V6IrNi [Pm-3], Co substituting for Ir, 1 in 4 / hybrid DFT (HSE06) / mean density of states in a window of roughly ±0.4 eV centred on EF 0.693 states/eV per atom
(110) Fe3Co2Pt4Ni surface [Pmm2], 4.3-Å-thick slab / hybrid DFT (HSE06) / net spin moment 1.7 Bohr magnetons per atom
CaPdCd [Pnma], (001) surface, 8.4 Å film / DFT (PBEsol) / surface energy 1.0 J/m2
YScSe2 [R3m], neutral missing Se atom (site 2 of 2), calculated in a cell of 28 atoms / hybrid DFT (HSE06) / mean density of states in a window of roughly ±0.4 eV centred on EF 0.334 states/eV per atom